When Hf3SSeTe4 (P3m1) is calculated with r2SCAN+rVV10, the density of states within about 0.4 eV of the Fermi level is 0.152 states/eV per atom.
When Ca4Ag3PdZn2 (C2) is calculated with optB88-vdW, the density of states within about 0.4 eV of the Fermi level is 0.529 states/eV per atom.
We ran SOGGA on W2Ru5Ir (I4/mmm) and found that its density of states within about 0.4 eV of the Fermi level is 0.777 states/eV per atom.
When CoNi2Si3 (P4/mmm) is calculated with rSCAN, the density of states within about 0.4 eV of the Fermi level is 0.419 states/eV per atom.